Calculated properties

Task: estimate the HSE06 result for a neutral interstitial H atom (Hᵢ) in Cu₅AlP [P4/mmm] (supercell size: 28 atoms).
Answer: density of states within about 0.4 eV of the Fermi energy 0.208 states/eV per atom